With r2SCAN+rVV10, we obtain for glassy 35.1Ta₂O₅–37.8SiO₂–27HfO₂ (mol%) (remark: a learned potential made the glass; this method failed its lab check; its conductivities tend to be low) a Allen-Feldman thermal conductivity (100 K) of 0.335 W/(m K), a Allen-Feldman thermal conductivity (150 K) of 0.440 W/(m K), a Allen-Feldman thermal conductivity (200 K) of 0.516 W/(m K), a Allen-Feldman thermal conductivity (250 K) of 0.574 W/(m K), a Allen-Feldman thermal conductivity (400 K) of 0.680 W/(m K) and a Allen-Feldman thermal conductivity (500 K) of 0.718 W/(m K).

With r2SCAN+rVV10, we obtain for a-(SnO2)0.545(In2O3)0.212(ZrO2)0.17(GeO2)0.073 (remark: a learned potential made the glass; this method failed its lab check; its conductivities tend to be low) a Allen-Feldman thermal conductivity (600 K) of 0.948 W/(m K).

Calculations on a-Ge13Te37Se50 (at.%) with r2SCAN+rVV10 (remark: a learned potential made the glass; this method failed its lab check; its conductivities tend to be low) yield a Allen-Feldman thermal conductivity (600 K) of 0.131 W/(m K).

Calculations on amorphous Ge23Sb18Se59 with r2SCAN+rVV10 (remark: a learned potential made the glass; this method failed its lab check; its conductivities tend to be low) yield a Allen-Feldman thermal conductivity (600 K) of 0.161 W/(m K).